Within r²SCAN, Au2Pt [P-3m1] is found to have a volumetric mass density of 19.56 g/cc, a mean nearest-neighbour distance of 2.856 angstrom, a lattice parameter a of 2.861 angstrom, a cell parameter along the c axis of 7.053 angstrom and an average of the 12 shortest interatomic distances from the Au site of 2.872 angstrom. Pt3Al [Pm-3m] (-2.4% biaxial strain in the (001) plane) was studied in r²SCAN, where its volumetric mass density equals 17.70 g/cc, its mean nearest-neighbour distance equals 2.684 angstrom, its distance from platinum to the closest atom in its first coordination shell equals 2.684 angstrom, its maximum first-shell Pt–neighbour separation r_max equals 2.752 angstrom and its perpendicular strain ε_⊥ along the (001) normal equals 2.507 %. Experimentally, unstrained Pt3Al (phase not stated) has a density of 17.453 g/cm³ (X-ray).